Computed values

1. hydroxylated monoclinic HfO2(001), with 7.6 bridging OH per nm², Hf atom (in Cl2Hf; bonded to 2 Cl, and to 3 O of the surface) of the adsorbed product of the step O-H* + O-HfCl3* → (O)2HfCl2* + HCl (earlier: HfCl4 binds at O-H and loses Cl as HCl), coverage 0.95 per nm²: r2SCAN on r2SCAN+rVV10 geometries (remark: the product may have lower forms) Bader charge on Hf in the ground state 2.47 e, Q_Bader of Hf (final state, incl. core-hole charge) 2.57 e, number of electrons gained by the adsorbate on core-hole formation from Bader analysis, which overestimates the charge transfer 0.55